First-principles data

## elemental silicon, complex formed by substitutional Al and a Si vacancy, charge 0, spin 1/2, about C2h symmetry, nucleus: Si with 3 Si at 2.35 to 2.40 Å and 1 Al at 2.78 Å, 3.69 Å from the atom with the most spin, mean of 4 alike
HSE results
remark: sensitive to the k-mesh; rough, as it's sensitive to the k-mesh; the isotropic part lacks core polarization
²⁹Si principal hyperfine coupling constant (smallest in magnitude): -38.0 MHz
median-magnitude eigenvalue of A(²⁹Si): -38.8 MHz
²⁹Si HF tensor principal value Aii (largest in magnitude): -58.1 MHz

## Al0.75Sc0.25N constrained to the flat-layered hexagonal structure and containing 6.25% Mg on a cation basis plus compensating V_N on 2.08% of the N sublattice, zero external stress, random alloy modelled by one Al33Sc12Mg3N47 SQS
GGA-PBEsol results
remark: not checked against measurements
a-axis lattice parameter: 3.423 Å
unit-cell edge c: 4.247 Å